When the adsorbed Ta(HBr)NBr species on the N-terminated (10-11) facet of ε-phase TaN is calculated with rev-vdW-DF2 (remark: some starts fell apart, so it may be short-lived), the q_Bader(ads) is -0.83 e, the Δφ on adsorption at 1.12 nm² per adsorbate is -0.33 eV and the top harmonic vibrational frequency of the adsorbed species is 2069 cm^-1.